Q: What does r2SCAN+U+rVV10 give for CsBiCuCl6 (#5)?
A: The site moments (Cu) is 0.61 μB.

Task: estimate the DFT-r2SCAN result for Pd14PtIn (#38).
Answer: nearest neighbours (Pd–Pt) 2.76 Å, nearest neighbours (Pd–In) 2.77 Å and nearest neighbours (Pd–Pd) 2.77 Å

Task: estimate the DFT-r2SCAN result for SrZr4N6 (#63).
Answer: bulk over shear modulus 1.74, longitudinal sound speed 7.37 km/s, transverse sound speed 4.21 km/s, mean sound speed 4.68 km/s, Debye temperature 586 K and minimum lattice thermal conductivity 1.6 W/(m K)

Q: What does DFT-HSE06 give for wurtzite GaN (P63mc)?
A: The calculated least direct gap is 3.20 eV and the calculated band gap with spin-orbit coupling is 3.20 eV.
Measurements on GaN (P63mc) find a band gap of 3.5 eV (hexagonal, 0 K) and a band gap of 3.44 eV (hexagonal, 298 K).

Task: estimate the DFT-r2SCAN result for Y2ScAl (Imm2).
Answer: mean Bader charge (Al) -2.19 e

Task: estimate the DFT-r2SCAN result for V3Al2C (#213).
Answer: mean Bader charge (V) 0.77 e and mean Bader charge (C) -1.83 e

Q: What does DFT-r2SCAN give for Na2Ca3PbO6 (#12)?
A: The energy above hull is 25 meV/atom, the cohesive energy is 4.69 eV/atom, the density is 4.89 g/cm³ and the formation energy with spin-orbit coupling is -2.311 eV/atom.

Q: What does DFT-r2SCAN give for NbMnB (#189)?
A: The mean interband ε2 from 800 to 2500 nm is 24.

Q: What does DFT-r2SCAN give for Ti6NbGa5 (Immm)?
A: The log moment slope with log volume is 7.04 and the hydrostatic bulk modulus is 128 GPa.

Task: estimate the DFT-r2SCAN result for Co5Ir (#189).
Answer: interband ε2 (3 eV) 20 and interband ε2 (5 eV) 6.2

Task: estimate the DFT-r2SCAN result for Mn2AlO6 (#162).
Answer: mean spins with what they induce (Mn) 2.49 μB

Task: estimate the r2SCAN+rVV10 result for Cd2Sn2AsP3 (C2).
Answer: field gradient Vzz (Cd) 3.29 ×10²¹ V/m², field gradient's asymmetry (Cd) 0.38, field gradient Vzz (Sn) 0.57 ×10²¹ V/m², field gradient's asymmetry (Sn) 0.38, field gradient Vzz (As) -15.9 ×10²¹ V/m² and field gradient's asymmetry (As) 0.67

Q: What does DFT-r2SCAN give for Sc4ZrCo (#123)?
A: The volume is 21.8 Å³/atom.

Task: estimate the DFT-r2SCAN result for Sr6Zn2Bi (#71).
Answer: resistivity times mean free path along worst axis 60.0 ×10⁻¹⁶ Ω m² and spin polarisation of current 5 %

Task: estimate the DFT-r2SCAN result for LaY2Au2Zn2Si4 (Immm).
Answer: elastic constant (C44) 60.6 GPa, elastic constant (C55) 73.2 GPa and elastic constant (C66) 56.0 GPa

Task: estimate the DFT-r2SCAN result for ThZn3Ga (#107).
Answer: mean Bader basin volume (Th) 24.0 Å³, mean Bader basin volume (Zn) 16.6 Å³ and mean Bader basin volume (Ga) 19.0 Å³

Q: What does DFT-r2SCAN give for CaNi2Al10 (Cmcm)?
A: The mean Bader basin volume (Ca) is 13.2 Å³, the mean Bader basin volume (Ni) is 22.5 Å³ and the mean Bader basin volume (Al) is 14.5 Å³.

Q: What does DFT-r2SCAN give for La6BO6N3 (#63)?
A: The mean electron effective mass is 0.74 m_e.

Q: What does DFT-r2SCAN give for Ag2ZnSiSe4 (I-4)?
A: The bulk modulus is 57 GPa.

Task: estimate the DFT-r2SCAN result for inverse Heusler Mn2NiGa (#216).
Answer: electrons per atom (filled shells, Mn 3d) 5.6, band centre from the Fermi level (filled shells, Mn 3d) -3.28 eV, electrons per atom (filled shells, Ni 3d) 8.9, band centre from the Fermi level (filled shells, Ni 3d) -2.04 eV, electrons per atom (filled shells, Ga 4s) 1.3 and band centre from the Fermi level (filled shells, Ga 4s) -7.52 eV

Task: estimate the DFT-r2SCAN result for Sc7Al (#225).
Answer: mean Bader charge (Al) -2.44 e

Task: estimate the DFT-r2SCAN result for La2RhIrSn4 (#38).
Answer: wavelength (dip in reflectance) 440 nm and reflectance (dip in reflectance) 38 %

Task: estimate the DFT-r2SCAN result for CaBi2O4 (#74).
Answer: bulk modulus 110 GPa

Task: estimate the DFT-r2SCAN result for SnGe4Se5 (#12).
Answer: states at Fermi level with spin-orbit coupling 0.002 per eV per atom